Computed values

Calculations on the C–Nb complex (C_O–Nb_Hf) in monoclinic hafnium dioxide (charge -2, spin 1/2, on the O site with 4 Hf at a mean 2.20 Å, about C1 symmetry, nucleus: Hf with 6 O at 2.08 to 2.29 Å and 1 C at 2.17 Å, 3.88 Å from the atom with the most spin) with DFT-HSE06 yield a Voronoi spin population of the atom of 0.014 electrons and a d-orbital spin population in the atom's PAW sphere of 0.013 electrons.

Calculations on a Br interstitial defect (Br_i) in hafnium mononitride (HfN) (space group Fm-3m) (lowest-energy site, kick-out configuration: Br on N site with the N atom ejected, Br coordinated by 4 N and 6 Hf, host N off lattice sites) with DFT-r2SCAN yield a Br Bader charge of -0.81 e and a V_Bader(Br) of 17.1 Å^3.

Calculations on the reaction Ni(CH2CHCH2)(Cp)* → Ni(cyclo[CCHCHCHCH])(CH2CHCH2)* + H* on Al/Ni-terminated NiAl(110) precovered with 3.0 (Cp) per nm² (simulation cell of 1.64 nm² in the surface plane) with harmonic transition-state theory on rev-vdW-DF2 (remark: this method missed its lab check on clean surfaces' barriers; may be too fast, as any rise to the separated fragments isn't counted) yield a decadic logarithm of the forward rate coefficient in s⁻¹ at 200 °C of -4.2, a decadic logarithm of the forward rate coefficient in s⁻¹ at 300 °C of -1.4, a decadic logarithm of the forward rate coefficient in s⁻¹ at 400 °C of 0.6 and a log10 of the probability of reaction per impinging gas molecule at 300 °C, provided the layer does not block it of -14.3.

Calculations on the Mn–Sn complex (Mn_Ga–Sn_Ga) in gallium(III) nitride (GaN) (charge 0, spin 5/2, about C1 symmetry, nucleus: Mn with 4 N at 2.05 to 2.09 Å, part of the defect and with the most spin) with DD-PBE0 on HSE06 geometries yield a Voronoi spin population of the atom of 4.517 electrons.

With ωB97M-V//r²SCAN+rVV10 with a CCSD(T) cluster correction, we obtain for the etch step (*NH)2(*O)SiF + HF(g) + NH3(g) → (*NH)(*O)SiF2···*NH2 + NH3(g) (HF adding across the Si-N back bond, with NH3 as the proton's relay; NH in place of two of the site's O neighbours) on hydroxylated (101) surface of α-cristobalite SiO2 with 4.9 single silanol groups nm⁻² (lateral cell area of 1.63 nm²) (remark: r2SCAN+rVV10 missed its lab check on barriers; a higher saddle may lie on the way; the saddle covers only a later part of the step; the saddle covers only part of the step) a barrier for the reverse step, starting from the adsorbed products of 0.24 eV.

Calculations on a shorted capacitor of tetragonal (P42/nmc) HfO2 (100) between Rh(110) electrodes (8 cation planes thick, clamped to the polar phase's lattice, pseudocubic indices, fourfold axis in the plane along the polar phase's long axis, fcc Rh strained to fit the film, abrupt single-domain model) with RPBE on r²SCAN+rVV10 geometries (remark: the same calculation in HSE06 missed its lab check) yield an electron barrier height averaged over both interfaces of 2.11 eV and a ΦBp (mean of top and bottom interfaces) of 2.70 eV.

With HISS, we obtain for Cl on C's site in 3C-SiC (space group F-43m) (net spin 1 μB at charge +2 and 0 μB at charge +1) (remark: such values missed their lab check) a photon energy of vertical emission on electron capture at charge +2, if radiative of 0.37 eV, a vertical excitation energy from the defect level to the CBM, initial charge state +1 of 0.62 eV, an Eem for hole capture at q = +1 (vertical, if radiative) of 2.14 eV and a vertical valence-band-to-defect transition energy, initial charge +2 of 2.39 eV.

With LAK on r²SCAN geometries, we obtain for a Zn atom (bonded to 4 O; 2.52 Å from the defect) at interstitial H (charge -1; as a hydroxyl; nearest metals Ga at 2.5 Å, Zn at 2.5 Å, Ga at 2.6 Å, Ga at 2.7 Å and Ga at 2.9 Å) in amorphous Ga-Zn oxide (Ga:Zn = 5:1) (remark: such values missed their lab check; a learned potential made the glass; metals trap two of the electrons) a ⁶⁷Zn quadrupolar coupling constant C_Q of 19.4 MHz.